First-principles data

We ran DFT-r2SCAN on zircon-type gadolinium vanadate and found that its in-plane strain for the best match to the Ge(001) substrate without symmetry breaking is 11.2 %, its minimum matching area on Ge(001) within 2% lattice mismatch is 193 Å², its epitaxial strain on Ge(001) (best simple symmetry-preserving lattice match) is 11.2 % and its lattice mismatch strain with Ge(001) at the best simple match is 11.2 %.